Simulation summary

uncovered Ru(0001) substrate, one impact of a neutral 25 eV Cl atom, incident along the normal, on a line that passes 0.77 Å from Ru at the top and 1.30 Å from Ru 2.0 Å below the top, slab at 0 K, depths below the host's highest atom, negative above it by r2SCAN molecular dynamics (remark: one trajectory, not a mean) => projectile–nearest-atom separation at 0.7 fs 3.40 Å, projectile–nearest-atom separation at 5.9 fs 2.79 Å, projectile–nearest-atom separation at 11 fs 2.18 Å, projectile–nearest-atom separation at 16.3 fs 1.63 Å, projectile–nearest-atom separation at 20.2 fs 1.47 Å, projectile–nearest-atom separation at 24.1 fs 1.67 Å
[Pt(HSO4)(H2O)3]+ in water, square planar, singlet, ligand bound by 1 sulfuryl O, protonated at sulfuryl O; ligand, in any protonation state: sulfate by ωB97M-V/SMD//B3LYP-D4 with no outer waters => orbital energy of the HOMO -10.216 eV, LUMO eigenvalue (state may have diffuse character) 0.097 eV, continuum solvation energy -452.8 kJ mol⁻¹, dipole moment relative to the centre of mass 21.37 D
wurtzite-type AlN(0001) layer contacted on both sides by grounded RhAl(110) electrodes, 8 cation planes thick, CsCl-type RhAl strained to fit the film, abrupt single-domain model, polarized from bottom to top, with one N vacancy in the outermost layer at the top interface, one per 83 Å², neutral cell, planes counted from the interface that the polarization points away from by r2SCAN+rVV10 (remark: not checked against measurements; the electrode is strained by up to 6.4%) => mean Bader charge per cation in cation plane 7 2.33 e, mean Bader charge per cation in cation plane 8 2.12 e
polar orthorhombic (Pca21) Hf0.5Zr0.5O2 with Ag on 6.25% of the cation sites and compensating vacancies on 4.69% of the O sites, stress-free, one quasi-random Hf15Zr15Ag2O61 cell, single domain, axis 1 the long one and 3 along the polarization as counted from fluorite by PBEsol (remark: not checked against measurements; functionals disagree widely) => piezoelectric tensor component d33 -0.9 pm/V, d33,f (clamped film, along c) -1.50 pm/V
MgO (magnesium oxide) (space group Fm-3m), Mn_Mg, charge 0, spin 5/2, about Oh symmetry, nucleus: Mn with 6 O at 2.16 Å, part of the defect and with the most spin by DD-PBE0 on HSE06 geometries => Voronoi spin population of the atom 4.617 electrons
NbN (niobium nitride) (space group P-6m2), bound Cl–vacancy pair, with the vacancy on the N site, by r²SCAN (remark: not checked against measurements; the small cell strains the interstitial, raising its energy) => log₁₀(N_vac/N_host) for a trapped Cl fraction of 0.5 at T = 100 °C -111.5, log₁₀(N_vac/N_host) for a trapped Cl fraction of 0.5 at T = 400 °C -61.6, log₁₀(N_vac/N_host) for a trapped Cl fraction of 0.5 at T = 800 °C -38.4
a-HfO2 with OH coverage of 6.7 nm⁻², Si atom (in Br3Si; bonded to 3 Br, and to O of the surface) of reacted SiBr4 (split into Br3Si (on O) and Br (on Hf)), coverage 0.84 per nm² by r2SCAN on r2SCAN+rVV10 geometries (remark: one small patch, and a learned potential made the glass; other products may be lower) => Q_Bader of Si (ground state) 2.79 e, Bader charge on Si in the core-hole state, including the charge of the hole 1.97 e, increase in the adsorbate's Bader electron population with the core hole (an overestimate of the charge transfer) 0.29
magnesium cadmium telluride Mg3CdTe4 (space group P-43m), P_Te, an ordered alloy by HSE06 (remark: not checked against measurements) => q_max (stable charge states) 1 e, lowest stable net charge -1 e
amorphous In-Zn oxide (In:Zn = 1:3), O atom (bonded to 1 In and 3 Zn at 1.96 to 2.10 Å), defect-free, quenched sample 5 by r2SCAN with semicore states (remark: such values missed their lab check; a learned potential made the glass) => ¹⁷O QCC (C_Q) 3.15 MHz
c-silicon, complex of Au at a substitutional site and a vanadium interstitial defect, charge +2, spin 1, about C2v symmetry, nucleus: Si with 4 Si at 2.35 to 2.36 Å, 4.8 Å from the atom with the most spin, mean of 2 alike by DD-PBE0 on HSE06 geometries (remark: the isotropic part lacks core polarization) => isotropic hyperfine interaction with the ²⁹Si nucleus -9.41 MHz, anisotropic ²⁹Si hyperfine constant b (A∥ = a + 2b) 0.58 MHz
sinoite (disilicon dinitride oxide), O_N, net spin 1 μB at charge 0 and 0 μB at charge -1, in a metastable form at charge -1 by DD-r2SCAN (remark: one charge is never the lowest (negative U)) => mass-weighted lattice relaxation ΔQ between the 0 and -1 charge states 2.03 amu^½ Å, peak atomic displacement for the 0/-1 charge-state pair 0.32 Å
iridium (100) surface, bare before adsorption, with 0.9 × 10¹⁴ I atoms/cm² adsorbed, 1.18 nm² cell by rev-vdW-DF2//r2SCAN+rVV10 (remark: r2SCAN+rVV10 missed its lab check on level shifts) => work function 5.28 eV, modification-induced work function change, ΔΦ -0.52 eV
germanium (100) surface, initially bare with p(2×2) buckled dimers, with 12.5 × 10¹⁴ S atoms/cm² adsorbed, reaction 1/2 S2(g) → S(surface), 1.28 nm² cell by r2SCAN+rVV10 (remark: this method missed its lab check on metals; a rebuilt layer, which a real surface needn't reach) => average ΔE of reaction over the coverage range from zero to the present coverage -1.55 eV, average ΔE of reaction over the coverage range from 9.4 per nm² to the present coverage -1.11 eV
sapphire (alumina), Rh_i, charge +2, spin 1/2, about Ci symmetry, nucleus: O with 4 Al at 1.88 to 2.08 Å and 1 Rh at 2.16 Å, 2.16 Å from the atom with the most spin, mean of 2 alike by DD-PBE0 on HSE06 geometries => isotropic hyperfine parameter a for ¹⁷O -85.3 MHz, electron–nuclear dipolar coupling constant T for ¹⁷O (A∥ = A_iso + 2T) -20.7 MHz, ¹⁷O quadrupole coupling constant 1.92 MHz, Voronoi spin population of the atom 0.117 electrons
In-Ga-Zn oxide (amorphous, 5:1:6 metal atomic ratio), O atom (bonded to 2 In and 2 Zn; 3.60 Å from the defect) at interstitial H (charge +1; as a hydroxyl; nearest metals Zn at 2.2 Å, In at 2.5 Å, Zn at 2.5 Å, In at 2.5 Å and In at 2.6 Å) by r²SCAN (remark: not checked against measurements; a learned potential made the glass; without the cell's charged background, about 0.2 eV higher per unit of positive charge; with the core hole its sign may differ) => ΔEB(O 1s, initial state) with respect to the pristine-film O average 0.17 eV, O 1s binding energy shift without final-state effects, relative to the same atom in the absence of the defect 0.45 eV
SiCl2I2* → SiClI2* + Cl* step on ZrSi2(021) with Si termination and axes c < a < b by RPBE//rev-vdW-DF2 (remark: the path may rise further; only an estimate, as no saddle converged) => TS energy vs. gas-phase reactant 0.53 eV